Calculated properties

In2AlGa3P4As2 (C2) | DFT-LDA (remark: doubtful: it includes the strain energy of another functional's geometry) | energy relative to the composition-weighted average of InAl2P2As and InGa2P2As in their Imm2 forms -1.133 meV per atom